Calculated properties

Mn$_{2}$PI [Cm, #8], -2% uniaxial deformation along [100]
functional: GGA-PBE
magnetic moment per atom: 0.00 μ_B/atom

MnAl2O4 spinel [Fd-3m], -2.4% biaxial strain in the (001) plane, other dimensions held
functional: GGA-PBEsol
magnetic moment per atom: 0.00 μ_B/atom

MnSe$_{2}$O$_{6}$ [P2$_{1}$/c, #14], +1.5% uniaxial deformation along [001]
functional: r²SCANh
magnetic moment per atom: 0.33 μ_B/atom

Bi$_{2}$MnSe$_{2}$Te$_{2}$ [R3m, #160], (0001) plane strained biaxially by -1%
functional: LDA
magnetic moment per atom: 0.71 μ_B/atom

Fe2PtNi [Pmm2], -1% biaxial strain in the (010) plane
functional: LDA
magnetic moment per atom: 1.49 μ_B/atom

HfVO4 [P-421m]
functional: r²SCAN
magnetic moment per atom: 0.17 μ_B/atom

FeMo [Cmme, #67], under uniaxial strain of +2% in the [100] direction, other dimensions fixed
functional: GGA-PBEsol
magnetic moment per atom: 1.06 μ_B/atom

Mn3Ni3BiP2 [P-6]
functional: r²SCAN
magnetic moment per atom: 1.22 μ_B/atom